Simulation summary

When orthorhombic cobalt germanide (Co7Ge) (Cmmm) is calculated with r²SCAN, the maximum local magnetic moment is 2.10 Bohr magnetons, the magnetization is 1.67 T, the magnitude of the spin polarisation P at the Fermi energy is 65 % and the ferromagnetic stabilization energy relative to the lowest competing magnetic order is 118 meV per magnetic atom.